Calculated properties

an unsupported (011) nanosheet comprising 8 cationic layers of orthorhombic Pca21-Hf0.5Zr0.5O2 (polar axis c, Hf and Zr in alternate planes, at -3% biaxial strain, bare, faces named by its polarization as cut) was studied in r2SCAN+rVV10 (remark: not checked against measurements; the film left that phase as it relaxed, and what it became depends on the search), where its effective coordination number CN_eff for cation plane 1, starting from the surface with positive polarization charge equals 5.8, its effective coordination number CN_eff for cation plane 2, starting from the surface with positive polarization charge equals 6.7, its effective coordination number CN_eff for cation plane 3, starting from the surface with positive polarization charge equals 6.6, its effective coordination number CN_eff for cation plane 4, starting from the surface with positive polarization charge equals 6.6, its effective coordination number CN_eff for cation plane 5, starting from the surface with positive polarization charge equals 6.6 and its effective coordination number CN_eff for cation plane 6, starting from the surface with positive polarization charge equals 6.6.
Within r2SCAN+rVV10, a free-standing (111) slab of nonpolar orthorhombic (Pbcn) ZrO2 with 2 cation layers (hkl relative to a 5.0 Å × 5.6 Å × 5.2 Å cell, unpassivated) (remark: not checked against measurements; the Pbcn crystal isn't quite a minimum; it may have no barrier to the lower form; only metastable) is found to have an effective coordination number (ECN) in cation layer 1 from the surface, top and bottom averaged of 4.8.
Within r2SCAN+rVV10, an unsupported (011) nanosheet comprising 8 cationic layers of orthorhombic Pca21-HfO2 (polar axis [001], coverage of 3 H2O per 37 Å² on each face, with 1 H⁺ per 37 Å² shifted from the positive face to the negative face) (remark: not checked against measurements) is found to have an effective coordination number CN_eff for cation plane 1, starting from the surface with positive polarization charge of 6.4, an effective coordination number CN_eff for cation plane 2, starting from the surface with positive polarization charge of 6.9, an effective coordination number CN_eff for cation plane 3, starting from the surface with positive polarization charge of 6.8, an effective coordination number CN_eff for cation plane 4, starting from the surface with positive polarization charge of 6.8, an effective coordination number CN_eff for cation plane 5, starting from the surface with positive polarization charge of 6.8 and an effective coordination number CN_eff for cation plane 6, starting from the surface with positive polarization charge of 6.8.
a free-standing wurtzite (P6_3mc) GaN(10-10) slab with 6 cation layers (5 adsorbed H2O per face in a 2×1 cell (33 Å²)) was studied in r2SCAN+rVV10 (remark: not checked against measurements), where its effective coordination number (ECN) in cation layer 1 from the surface, top and bottom averaged equals 4.0, its effective coordination number (ECN) in cation layer 2 from the surface, top and bottom averaged equals 4.0 and its effective coordination number (ECN) in cation layer 3 from the surface, top and bottom averaged equals 4.0.
Within r2SCAN+rVV10, a (010) slab in vacuum with 10 cation layers cleaved from bulk θ-Al2O3 (space group C2/m) (hkl relative to a 11.8 Å × 2.9 Å × 5.6 Å cell, unpassivated) (remark: not checked against measurements) is found to have an effective coordination number (ECN) in cation layer 1 from the surface, top and bottom averaged of 3.7, an effective coordination number (ECN) in cation layer 2 from the surface, top and bottom averaged of 4.3, an effective coordination number (ECN) in cation layer 3 from the surface, top and bottom averaged of 4.8, an effective coordination number (ECN) in cation layer 4 from the surface, top and bottom averaged of 4.9 and an effective coordination number (ECN) in cation layer 5 from the surface, top and bottom averaged of 4.9.
Within r2SCAN+rVV10, a freestanding anatase (I41/amd) TiO2 (112) slab with 6 cation layers (surface loading of 1 HF for every 29 Å² of each face) (remark: not checked against measurements) is found to have an effective coordination number (ECN) in cation layer 1 from the surface, top and bottom averaged of 4.8, an effective coordination number (ECN) in cation layer 2 from the surface, top and bottom averaged of 5.9 and an effective coordination number (ECN) in cation layer 3 from the surface, top and bottom averaged of 6.0.